{"formula": "bare Ni(111)", "case": "ordered monolayer of the amine C6H7N (R-NH2 → RNH2*, R = phenyl)", "xc": "BEEF-vdW on rev-vdW-DF2 geometries", "remark": "not checked against measurements; a small difference, which magnifies errors", "reaction energy per added molecule (on going from 3.21 to 3.85 per nm², negative if favourable) [eV]": -0.2, "reaction energy per added molecule (on going from 3.85 to 4.81 per nm², negative if favourable) [eV]": 1.0}
{"formula": "amorphous multicomponent oxide with In, Ga and Zn cations in a mole ratio of 1:3:6", "case": "Zn atom (neighbours O at 1.93, 2.01 and 2.04 Å; H at 1.64 Å; nearest metal Zn at 2.92 Å; 1.64 Å from the defect) at an O vacancy holding two H (charge +2; as one H on metal and a hydroxyl; the missing O was bonded to 4 Zn; nearest metals Zn at 1.8 Å, Zn at 2.1 Å, Zn at 2.7 Å, Zn at 2.9 Å and Ga at 3.5 Å)", "xc": "HSE06 on r2SCAN geometries", "remark": "such values missed their lab check; a learned potential made the glass", "quadrupole coupling C_Q of ⁶⁷Zn [MHz]": -16.8, "field-gradient asymmetry η": 0.40}
{"formula": "TS2 of the aqueous Si(NH2)(OH)2-NHSiH3 + H2O reaction assisted by NH3 (Si–N cleavage, cluster model of SiN_x)", "case": "3 further explicit waters, etchant at 1 mol/L, associative path; at this point: H transfer", "xc": "ωB97M-V/SMD//B3LYP-D4", "Si-N Wiberg bond order (bond to the leaving group)": 0.73, "intrinsic atomic orbital charge on the central Si [e]": 1.78, "intrinsic atomic orbital charge on the leaving N [e]": -1.19}
{"formula": "cleavage reaction N2H4(a) → 2 NH2(a) on the NH-covered Ru(10-15) facet (8.9 NH per square nanometre)", "case": "1.35 nm² cell", "xc": "RPBE//rev-vdW-DF2", "remark": "the layer rearranges into a higher form than its reference, and a lower one may exist; any barrier to entering the layer is left out", "energy of the transition state relative to the gas-phase reactant [eV]": 0.98}
{"formula": "the reaction Rh(EtCp)(CO)2* → Rh(CO)2* + (EtCp)* on Rh(111) precovered with 7.6 CO per nm²", "case": "1.57 nm² cell", "xc": "harmonic transition-state theory on optB88-vdW//rev-vdW-DF2", "remark": "the same calculation in rev-vdW-DF2 missed its lab check on clean surfaces' barriers; only an estimate, as no saddle converged; may be too fast, as any rise to the separated fragments isn't counted", "log10 of the forward rate constant in s⁻¹ (200 °C)": -14.6, "log10 of the forward rate constant in s⁻¹ (300 °C)": -9.4, "log10 of the forward rate constant in s⁻¹ (400 °C)": -5.7}
{"formula": "amorphous multicomponent oxide with In, Ga and Zn cations in a mole ratio of 10:1:1", "case": "hydroxyl's O at interstitial H (charge +1)", "xc": "LAK with a full core hole on r2SCAN geometries", "remark": "such values missed their lab check; a learned potential made the glass; some sites aren't minima in HSE06; some sites include a lasting rearrangement of the glass", "onset of the O K-edge absorption (where the cross-section reaches 0.25 Mb, with 1 eV broadening, calibrated to ZnO's measured peak, mean over 28 sites) [eV]": 533.31, "onset of the O K-edge absorption (where the cross-section reaches 0.25 Mb, with 1 eV broadening, calibrated to ZnO's measured peak, lowest of 28 sites) [eV]": 532.53, "onset of the O K-edge absorption (where the cross-section reaches 0.25 Mb, with 1 eV broadening, calibrated to ZnO's measured peak, highest of 28 sites) [eV]": 533.80, "scatter (1σ) of the onset of the O K-edge absorption (over 28 sites) [eV]": 0.31, "onset of the O K-edge absorption (where the cross-section reaches 0.25 Mb, with 1 eV broadening, calibrated to ZnO's measured peak, mean over the 6 sites where it's bonded to 2 In) [eV]": 533.16, "onset of the O K-edge absorption (where the cross-section reaches 0.25 Mb, with 1 eV broadening, calibrated to ZnO's measured peak, mean over the 7 sites where it's bonded to 2 In and 1 Zn) [eV]": 533.44}
{"formula": "amorphous multicomponent oxide with In, Ga and Zn cations in a mole ratio of 3:2:1", "case": "In atom (bonded to 6 O; 2.39 Å from the defect) at interstitial H (charge -1; as a hydroxyl; nearest metals In at 2.4 Å, Zn at 2.4 Å, In at 2.5 Å, Ga at 2.6 Å and In at 3.1 Å)", "xc": "r²SCAN", "remark": "such values missed their lab check, which had only other elements; a learned potential made the glass; metals trap two of the electrons, and in HSE06 such forms are almost never as stable as charge +1", "quadrupole coupling C_Q of ¹¹⁵In [MHz]": -219, "field-gradient asymmetry η": 0.86}
{"formula": "gas-phase reaction Rh(C2H4)2(acac) + HF → RhH(C2H4)2(acac)F", "case": "acac: acetylacetonate", "xc": "ωB97X-D3(BJ)", "reaction entropy at 298 K and 1 bar [J/(mol K)]": -128.8, "zero-point contribution to the reaction enthalpy [kJ/mol]": 2.7}